Computed values

VMoSSe3 [P3m1] / r2SCAN+D3(BJ) / magnetization M: 0.16 μ_B/atom
Ir2 Ni1 [P-3m1], -2% [11-20] uniaxial strain / DFT (PBEsol) / magnetization M: 0.02 μ_B/atom
C4 Cr1 Nb3 [Pm-3m] / DFT-LDA / magnetization M: 0.24 μ_B/atom
Sc2Co3PtAg2 [Fmmm] / DFT (PBEsol) / magnetization M: 0.31 μ_B/atom
CdV2Te4 [C2/m] / r2SCAN+rVV10 / magnetization M: 0.57 μ_B/atom
CaOsO4 [I41/a] / DFT (PBEsol) / magnetization M: 0.00 μ_B/atom
CrRu2In [R-3m] / optB88-vdW (remark: not the ground state) / magnetization M: 0.00 μ_B/atom
La3EuPo4 [Pm-3m] / r2SCAN meta-GGA / magnetization M: 0.91 μ_B/atom
Ba1 F6 Re1 [R-3] / HSE06 hybrid DFT / magnetization M: 0.38 μ_B/atom
Cr1 Mo1 [Fd-3m], with the lattice vectors of VMo / SCAN / magnetization M: 0.00 μ_B/atom
Cd1 La2 O6 V1 [R-3], with the lattice vectors of MgLa2VO6 / r2SCAN+D3(BJ) / magnetization M: 0.10 μ_B/atom
Ba2V3O9 [P21], +0.75% uniaxial strain along [001] / r2SCAN+D3(BJ)-ATM / magnetization M: 0.07 μ_B/atom
Ba3 Fe1 Nb2 O9 [P-3m1] / DFT (PBEsol) / magnetization M: 0.27 μ_B/atom
Fe1 Mn2 Pt1 [P4/mmm] / DFT (PBEsol) (remark: doubtful) / magnetization M: 0.28 μ_B/atom
B2 Fe1 Ni3 [Fmm2] / DFT (PBEsol) (remark: not the ground state) / magnetization M: 0.30 μ_B/atom
Au5 Ti1 [Cmmm], external pressure of 5 GPa / BLYP / magnetization M: 0.13 μ_B/atom
VNi5 [P4/mmm] / WC / magnetization M: 0.35 μ_B/atom
Cd1 Ti3 Zn2 [Cmmm] / PBEsol+SOC / magnetization M: 0.23 μ_B/atom
Sr6AlFeO2 [Fm-3m] / PBEsol+SOC / magnetization M: 0.18 μ_B/atom
Au1 Ni1 [P4/nmm] / PBEsol+SOC / magnetization M: 0.24 μ_B/atom
YMn2Sn2 [I4/mmm], on the lattice of YMn2Ge2 / BEEF-vdW / magnetization M: 0.79 μ_B/atom
B2 Fe1 O6 Y1 [R-3] / HSE06 hybrid DFT (remark: not the ground state) / magnetization M: 0.50 μ_B/atom
Co2 Ga1 Li1 S4 [I-42m] / PBEsol+SOC / magnetization M: 0.00 μ_B/atom
Co2 Ga3 Mn1 [P4/mmm] / HSE06 hybrid DFT / magnetization M: 0.99 μ_B/atom